DFT results

When the reaction Al-O + NH3 → Al-NH2 + H-O of one molecule with one Al-O bond in LaAlO$_{3}$ in the amorphous state (at one 1.78 Å bond picked for a low transition state and for a low product, with the attacked Al bonded to 4 O, and the leaving O to 3 Al and 1 La at angles of 91°, 92° and 175° to the bond, in the product) is calculated with r²SCAN+rVV10 (remark: a learned potential made the glass; other bonds change too), the q$_{Bader}$(attacked Al) is 2.47 e, the partial charge (Bader) on the leaving O is -1.54 e, the Bader charge of the nitrogen from the molecule is -1.66 e and the net atomic charge of the transferred H from Bader analysis is 0.64 e.
We ran r²SCAN+rVV10 on the reaction Al-N + CH3OH → Al-OCH3 + H-N of one molecule with one Al-N bond in AlN in the amorphous state (at one 1.9 Å bond picked for a low transition state, with the attacked Al bonded to 4 N, and the leaving N to 5 Al at angles of 85°, 96°, 104° and 133° to the bond, in the product) (remark: a learned potential made the glass; other bonds change too; the attacked bond doesn't fully break) and found that its q$_{Bader}$(attacked Al) is 2.42 e, its partial charge (Bader) on the leaving N is -2.23 e, its Bader charge of the oxygen from the molecule is -1.38 e and its net atomic charge of the transferred H from Bader analysis is 0.48 e.
We ran r²SCAN+rVV10 on the reaction Al-O + NH3 → Al-NH2 + H-O of one molecule with one Al-O bond in amorphous Al2SiO5 (at one 1.8 Å bond picked as typical, with the attacked Al bonded to 4 O, and the leaving O to 1 Si and 2 Al at angles of 92° and 138° to the bond, with the molecule beside it, before it reacts) (remark: a learned potential made the glass; other bonds change too) and found that its q$_{Bader}$(attacked Al) is 2.51 e, its partial charge (Bader) on the leaving O is -1.66 e, its Bader charge of the nitrogen from the molecule is -1.42 e and its net atomic charge of the transferred H from Bader analysis is 0.46 e.
When the reaction Al-O + HCl → Al-Cl + H-O of one molecule with one Al-O bond in Zr$_{2}$Al$_{2}$O$_{7}$ in the amorphous state (at one 1.85 Å bond picked for a low transition state, with the attacked Al bonded to 5 O, and the leaving O to 1 Al and 3 Zr at angles of 91°, 101° and 110° to the bond, in the product) is calculated with r²SCAN+rVV10 (remark: a learned potential made the glass; other bonds change too; the molecule falls apart with no barrier; the attacked bond doesn't fully break), the q$_{Bader}$(attacked Al) is 2.51 e, the partial charge (Bader) on the leaving O is -1.43 e, the Bader charge of the chlorine from the molecule is -0.80 e and the net atomic charge of the transferred H from Bader analysis is 0.63 e.
When the reaction Al-O + HBr → Al-Br + H-O of one molecule with one Al-O bond in Al$_{3}$O$_{3}$N in the amorphous state (at one 1.84 Å bond picked as typical, with the attacked Al bonded to 4 O and 1 N, and the leaving O to 3 Al at angles of 95° and 122° to the bond, at the transition state) is calculated with r²SCAN+rVV10 (remark: a learned potential made the glass; other bonds change too; the attacked bond doesn't fully break), the q$_{Bader}$(attacked Al) is 2.49 e, the partial charge (Bader) on the leaving O is -1.58 e, the Bader charge of the bromine from the molecule is -0.48 e and the net atomic charge of the transferred H from Bader analysis is 0.34 e.